r2SCAN gives the (V(N) + C(N)) complex in beta-silicon nitride (q = +2, point group C1, approximately Cs) (remark: the structure may be metastable in r2SCAN) a smallest bond length r(C–Si) at the defect centre of 1.681 angstrom and a total spin moment m_spin of 0 Bohr magnetons.
HSE06 at r2SCAN's lattice predicts that the (C(i) + Ge(Si)) complex in silicon (charge state 0, Cs symmetry) has a shortest C–Si bond length at the defect (64-site supercell, single k-point) of 1.729 angstrom.